Calculated properties

A gallium substitutional on magnesium in La2MgSiO6 (space group R-3) (substituted fraction x = 1/7) was studied in r2SCAN meta-GGA (remark: doubtful), where its ΔE_sub equals 4.92 eV. Within r2SCAN meta-GGA, a neutral tantalum vacancy in NiCo2Ta (space group P4/mmm) (32 atoms per supercell) is found to have a mean outward relaxation of the nearest neighbours around the defect of -0.056 Å and a displacement d_max of the most displaced host atom of 0.076 Å. Within DFT (PBEsol), CuNbMg14 (space group P-6m2) is found to have a density of electronic states g(E) within roughly 0.4 eV on either side of the Fermi level of 0.463 states/eV per atom. Hf6Sc9AsN11 (space group Cm) was studied in r2SCAN meta-GGA, where its a equals 10.72 Å, its unit cell dimension b equals 9.850 Å and its unit-cell edge length c equals 7.987 Å. A mercury substitutional on gold in Au3Ni2Ti3 (space group P-62m) (substituted fraction x = 1/9) was studied in rev-vdW-DF2 (remark: doubtful: it includes the strain energy of another functional's geometry), where its ΔE_sub equals 0.83 eV. Within HSE06 hybrid DFT, PbZrF6 (space group Fm-3m) is found to have a theoretical band gap of 6.91 eV. Within DFT (PBEsol), the (001) facet of Co2Ge (space group P4/nmm) (11.7 Å thin film) is found to have a total magnetic moment per atom of 0.66 μB/atom. The (110) facet of AlIn2P3 (space group Cmc21) (8.0 Å thin film) was studied in HSE06 hybrid DFT, where its E_vac − E_CBM equals 3.46 eV. Within PET-OMat-S (machine-learned potential), Co4V2Si3Ge (space group Amm2) is found to have a volume of 12.8 Å^3/atom. Zn2V9Si16 (space group P1) (dopants on nearby sites) was studied in BEEF-vdW, where its density of electronic states g(E) within roughly 0.4 eV on either side of the Fermi level equals 0.477 states/eV per atom. Ga substituting for In in Cu3In (space group C2/m) (1 in 8) was studied in SOGGA, where its density of electronic states g(E) within roughly 0.4 eV on either side of the Fermi level equals 0.286 states/eV per atom. Within MS1, a neutral silicon vacancy (next to 3 Si and 1 Sn) in ordered Sn0.5Ge0.125Si0.375 (space group R3m) (32-atom supercell, elemental reference states) (remark: doubtful: it includes the strain energy of another functional's geometry) is found to have an energy of formation of -0.95 eV. Within HSE06 hybrid DFT, the (010) facet of Y5S6 (space group C2/m) (11.5 Å thin film) is found to have a theoretical band gap of 0.00 eV. Within DFT (PBEsol), the (010) facet of Bi2Rh2Y (space group Pmmn) (9.5 Å thin film) is found to have a surface energy per unit area of 0.88 J m⁻². Pb2Cd3BaSr2Te8 (space group C2/m) was studied in OFR2 (remark: doubtful: it includes the strain energy of another functional's geometry), where its alloy formation enthalpy from the P2/m parent compounds SrBa2PbTe4 and SrCd2PbTe4 equals 42.40 meV per atom. A neutral nickel-on-cobalt antisite defect in NiCo3O8 (space group R-3m) (24 atoms per supercell) was studied in rVV10, where its density of electronic states g(E) within roughly 0.4 eV on either side of the Fermi level equals 0.639 states/eV per atom, its degree of spin polarisation around EF equals -53.48 %, its cell spin magnetic moment equals 4.88 μ_B and its maximum local spin moment equals 0.718 μ_B.